Simulation summary

* MoTi₄C₄N (R3̄m, #166): SG4 average DOS within approximately ±0.4 eV of the Fermi level 0.339 states/eV per atom
* YAu2Al4Si (P4/nmm), neutral Si-on-Au antisite (5-fold site), 32-atom cell: DFT-HSE06 average DOS within approximately ±0.4 eV of the Fermi level 0.234 states/eV per atom
* Cs2CoF6 (Fm-3m): DFT-PBEsol average DOS within approximately ±0.4 eV of the Fermi level 0.481 states/eV per atom, degree of spin polarisation around EF -93.24 %, largest on-site spin moment 0.790 μB
* CdI2-type hafnium ditelluride, zirconium atom occupying a hafnium lattice site (ZrHf), 1 in 9: rVV10 average DOS within approximately ±0.4 eV of the Fermi level 0.281 states/eV per atom
* Ti3Ta3C4Si2 (P-3m1), neutral N interstitial, 48-atom cell: DFT-r2SCAN average DOS within approximately ±0.4 eV of the Fermi level 0.312 states/eV per atom
* BiHfCa₂O₆ (C2/m, #12): DFT (LDA) (remark: doubtful: the average over energy may be far from the value at the Fermi level itself, and can even change the other way) average DOS within approximately ±0.4 eV of the Fermi level 0.215 states/eV per atom
* YPd5Ga (P4/mmm), Al substituting for Ga, 1 in 4: DFT-HSE06 average DOS within approximately ±0.4 eV of the Fermi level 0.237 states/eV per atom
* Y6P5As (C2/m), neutral Ar interstitial, 36-atom cell: r2SCAN+D3(BJ)-ATM average DOS within approximately ±0.4 eV of the Fermi level 0.080 states/eV per atom
* InPt₄Ni₃ (Pmmm, #47): r2SCAN+rVV10 average DOS within approximately ±0.4 eV of the Fermi level 0.828 states/eV per atom, degree of spin polarisation around EF -56.71 %, largest on-site spin moment 0.994 μB
* Pt₂Hf₂Se₃Te₅ (P1, #1), iron atom occupying a platinum lattice site (FePt) (site 2 of 2), 1 in 4: DFT-HSE06 average DOS within approximately ±0.4 eV of the Fermi level 0.167 states/eV per atom, degree of spin polarisation around EF 36.29 %, net μ_spin per cell 2.067 μB, largest on-site spin moment 2.885 μB
* Zn₃Pd (I4/mmm, #139): optPBE-vdW average DOS within approximately ±0.4 eV of the Fermi level 0.233 states/eV per atom
* Zn₅Cu₄Ta (P4/mmm, #123), neutral copper-on-tantalum antisite defect (CuTa), 40-atom cell: DFT-r2SCAN average DOS within approximately ±0.4 eV of the Fermi level 0.294 states/eV per atom
* MoWTa₂ (F4̄3m, #216), neutral tungsten vacancy (VW), 32-atom cell: AM05 average DOS within approximately ±0.4 eV of the Fermi level 0.822 states/eV per atom
* Pt₄SSe₇ (P3m1, #156), iodine atom occupying a selenium lattice site (ISe) (site 1 of 7), 1 in 21: HSE06+D3(BJ) (remark: doubtful: it relaxed to a cell whose proportions differ from the given one's by over 8%) average DOS within approximately ±0.4 eV of the Fermi level 0.234 states/eV per atom
* In₄Ni₄Co₄ZrHf₃ (P4̄3m, #215): DFT-HSE06 average DOS within approximately ±0.4 eV of the Fermi level 0.146 states/eV per atom, degree of spin polarisation around EF 80.83 %, largest on-site spin moment 1.790 μB, formation energy referenced to the F4̄3m phases of HfCoNiIn and ZrCoNiIn 0.052 meV atom⁻¹
* TiW₂HfO₈ (Cmm2, #35): BLYP average DOS within approximately ±0.4 eV of the Fermi level 0.395 states/eV per atom